Computed values

| Compound | System | Theory | Remark | Isotropic hyperfine coupling to arsenic-75 [MHz] | ⁷⁵As dipolar hyperfine coupling A_dip (A∥ = A_iso + 2A_dip) [MHz] |
|---|---|---|---|---|---|
| zinc-blende GaAs | gallium-on-arsenic antisite defect neighboring a gallium-on-arsenic antisite defect, charge -1, spin 1/2, about C1 symmetry, nucleus: As with 4 Ga at 2.45 to 2.47 Å, 3.99 Å from the atom with the most spin | DD-PBE0 on HSE06 geometries | sensitive to the k-mesh; rough, as it's sensitive to the k-mesh; the isotropic part lacks core polarization | 19.8 | 16.5 |